DFT results

monoclinic Al2Zn3Pt3 in Pm, neutral Pt-on-Al antisite defect (13-fold site), 32 atoms per supercell
functional: AM05
density of electronic states g(E) within roughly 0.4 eV on either side of the Fermi level: 0.314 states/eV per atom

trigonal Ti3CN2 in P-3m1, neutral Ti vacancy (next to 3 C and 3 N), 24 atoms per supercell
functional: DFT-PBE
density of electronic states g(E) within roughly 0.4 eV on either side of the Fermi level: 0.254 states/eV per atom

Pt10Tl2AsP in Pmmm
functional: DFT-PBE
density of electronic states g(E) within roughly 0.4 eV on either side of the Fermi level: 0.257 states/eV per atom

trigonal Ge2BiGaTe5 in P3m1, Br-on-Te substitution (site 4 of 5), 5% Br substitution
functional: DFT (LDA)
density of electronic states g(E) within roughly 0.4 eV on either side of the Fermi level: 0.354 states/eV per atom

tetragonal Mo3B2 in P4/mbm, C-on-B substitution, 1 out of 12
functional: DFT-PBE
density of electronic states g(E) within roughly 0.4 eV on either side of the Fermi level: 0.539 states/eV per atom

monoclinic Ti2Pb2P3F3 in P2/m
functional: optB88-vdW
density of electronic states g(E) within roughly 0.4 eV on either side of the Fermi level: 0.487 states/eV per atom

6R-TaS2 in R3m, neutral B interstitial, 24-atom cell
functional: rVV10
density of electronic states g(E) within roughly 0.4 eV on either side of the Fermi level: 0.430 states/eV per atom

D022 Al3Nb, Ga-on-Al substitution (site 2 of 2), 1 out of 27
functional: DFT-r2SCAN
density of electronic states g(E) within roughly 0.4 eV on either side of the Fermi level: 0.130 states/eV per atom

C15 Zn2Zr, neutral Zr vacancy, 24 atoms per supercell
functional: DFT-PBE
remark: doubtful
density of electronic states g(E) within roughly 0.4 eV on either side of the Fermi level: 0.783 states/eV per atom

trigonal SnGe5Si2 in P3m1, As-on-Sn substitution, 1 out of 4
functional: DFT-r2SCAN
density of electronic states g(E) within roughly 0.4 eV on either side of the Fermi level: 0.117 states/eV per atom

hexagonal VMoS4 in P-6m2
functional: optB88-vdW
density of electronic states g(E) within roughly 0.4 eV on either side of the Fermi level: 0.294 states/eV per atom
near-E_F spin polarization: -19.44 %
largest local magnetic moment (spin contribution): 0.703 Bohr magnetons

monoclinic Ti2SiGe in C2/m
functional: DFT-PBE
density of electronic states g(E) within roughly 0.4 eV on either side of the Fermi level: 0.650 states/eV per atom

tetragonal Ga8P5N3 in I4/mmm
functional: DFT-PBE
density of electronic states g(E) within roughly 0.4 eV on either side of the Fermi level: 0.392 states/eV per atom

Ta6C2N in P312, B substituting for C (site 1 of 2), 1 in 6
functional: DFT-r2SCAN
density of electronic states g(E) within roughly 0.4 eV on either side of the Fermi level: 0.324 states/eV per atom

trigonal Ga2PSb in P3m1
functional: PBE+D3(BJ)
density of electronic states g(E) within roughly 0.4 eV on either side of the Fermi level: 0.080 states/eV per atom

hexagonal Ru3LaB2 in P6/mmm
functional: DFT (LDA)
density of electronic states g(E) within roughly 0.4 eV on either side of the Fermi level: 0.734 states/eV per atom